Computed values

Formula; Space group; Functional; Remark; Result
Zn3CaSr; Cmcm, No. 63; r2SCAN meta-GGA; -; "C44 12.8 GPa; C55 22.7 GPa; C66 19.2 GPa"
LaNbPt2Sn2; Pmn21; r2SCAN meta-GGA; -; "C44 36.5 GPa; C55 52.8 GPa; C66 51.8 GPa"
Fe5V; P4/mmm, No. 123; r2SCAN meta-GGA; -; "C11 236 GPa; C12 113 GPa; C13 116 GPa; C33 244 GPa; C44 97.0 GPa; C66 104 GPa"
Nb2HfC3; P-3m1, No. 164; r2SCAN meta-GGA; -; "C11 559 GPa; C12 136 GPa; C13 167 GPa; C33 543 GPa; C44 231 GPa; C14 28.5 GPa"
Ni8La2P; Amm2, No. 38; r2SCAN meta-GGA; -; "C11 234 GPa; C12 80.4 GPa; C13 117 GPa; C22 202 GPa; C23 122 GPa; C33 206 GPa"
FeMn2; Cm, No. 8; r2SCAN meta-GGA; -; "C44 125 GPa; C55 78.4 GPa; C66 111 GPa; C15 -13.2 GPa; C25 3.1 GPa; C35 9.3 GPa"
Ba8As5Se; I-4; r2SCAN+rVV10; -; "C11 69.5 GPa; C12 17.9 GPa; C13 17.5 GPa; C33 68.4 GPa; C44 14.5 GPa; C66 15.7 GPa"
C36H34N2NiO6; P-1, No. 2; r2SCAN+rVV10; -; "C45 5.9 GPa; C46 -2.1 GPa; C56 -1.4 GPa"
NiCrP2; Pmc21, No. 26; r2SCAN meta-GGA; -; "C11 202 GPa; C12 81.2 GPa; C13 74.9 GPa; C22 284 GPa; C23 96.8 GPa; C33 324 GPa"
Zn6NiZr2; P-3m1, No. 164; r2SCAN meta-GGA; -; "C11 191 GPa; C12 68.6 GPa; C13 100 GPa; C33 151 GPa; C44 51.8 GPa; C14 28.2 GPa"
Sc6As3Se2S; C2/m; r2SCAN meta-GGA; -; "C11 195 GPa; C12 35.1 GPa; C13 37.6 GPa; C22 169 GPa; C23 69.9 GPa; C33 163 GPa"
AuAgCaBa; Amm2, No. 38; r2SCAN meta-GGA; -; "C44 16.0 GPa; C55 17.3 GPa; C66 18.2 GPa"
ordered W0.5Mo0.5Se0.5S1.5; P3m1, No. 156; r2SCAN+rVV10; -; "C11 232 GPa; C12 55.1 GPa; C13 10.5 GPa; C33 49.4 GPa; C44 15.9 GPa; C14 0.0 GPa"
GaCo5Hf2B2; P4/mbm, No. 127; r2SCAN meta-GGA; -; "C11 342 GPa; C12 96.3 GPa; C13 183 GPa; C33 357 GPa; C44 140 GPa; C66 127 GPa"
tritin tetroxide; P21/c, No. 14; r2SCAN+rVV10; -; "C11 42.2 GPa; C12 11.4 GPa; C13 16.0 GPa; C22 101 GPa; C23 61.6 GPa; C33 137 GPa"
SnMg4N4; P-1, No. 2; r2SCAN meta-GGA; -; "C45 11.4 GPa; C46 -1.7 GPa; C56 -6.9 GPa"
Al6Fe6Hf; Immm, No. 71; r2SCAN meta-GGA; -; "C44 60.0 GPa; C55 114 GPa; C66 68.5 GPa"
NbTaCuTe4; Pm, No. 6; r2SCAN meta-GGA; -; "C11 128 GPa; C12 37.0 GPa; C13 32.7 GPa; C22 87.9 GPa; C23 47.5 GPa; C33 114 GPa"
Bi2MgRuO6; P21/c; r2SCAN meta-GGA; -; "C44 82.9 GPa; C55 67.1 GPa; C66 62.7 GPa; C15 -19.4 GPa; C25 -8.5 GPa; C35 -10.4 GPa"
Ga6La4O15; Ima2, No. 46; r2SCAN meta-GGA; -; "C44 66.3 GPa; C55 36.7 GPa; C66 38.1 GPa"
α-BaTiP2O8; -; r2SCAN meta-GGA; -; C46 -9.3 GPa
ordered ZnSe0.75S0.25; R3m, No. 160; r2SCAN meta-GGA; -; "C11 117 GPa; C12 46.9 GPa; C13 39.3 GPa; C33 127 GPa; C44 27.2 GPa; C14 11.2 GPa"
SnTa4B3; P63/mmc, No. 194; r2SCAN meta-GGA; -; "C11 362 GPa; C12 105 GPa; C13 153 GPa; C33 353 GPa; C44 152 GPa"
C6H14O2S2; P-1, No. 2; r2SCAN+rVV10; -; "C24 10.6 GPa; C25 0.4 GPa; C26 3.2 GPa; C34 5.6 GPa; C35 -0.4 GPa; C36 -0.8 GPa"
La2AuAs2O; C2/m; r2SCAN meta-GGA; elastically unstable; "C44 21.3 GPa; C55 25.4 GPa; C66 15.4 GPa; C15 -14.9 GPa; C25 1.1 GPa; C35 0.7 GPa"
Au2YLa; Amm2, No. 38; r2SCAN meta-GGA; -; "C44 5.6 GPa; C55 34.5 GPa; C66 41.3 GPa"
GeOF2; P21; r2SCAN+rVV10; -; "C11 27.2 GPa; C12 3.1 GPa; C13 9.1 GPa; C22 53.7 GPa; C23 6.2 GPa; C33 41.8 GPa"
PtS4F; P-1, No. 2; r2SCAN+rVV10; -; "C45 0.3 GPa; C46 0.7 GPa; C56 0.0 GPa"
C12H34Cl2N4O2P2Pt; P-1, No. 2; r2SCAN+rVV10; -; "C45 -2.1 GPa; C46 2.3 GPa; C56 -0.3 GPa"
Zn3AuZr4; Pmm2, No. 25; r2SCAN meta-GGA; -; "C44 59.9 GPa; C55 25.8 GPa; C66 81.6 GPa"
Mn2Ca4O7; Cmce, No. 64; r2SCAN+U; -; "C11 257 GPa; C12 90.6 GPa; C13 83.9 GPa; C22 137 GPa; C23 87.7 GPa; C33 162 GPa"
BaGeOF4; Pbcm, No. 57; r2SCAN meta-GGA; -; "C44 32.4 GPa; C55 11.4 GPa; C66 30.9 GPa"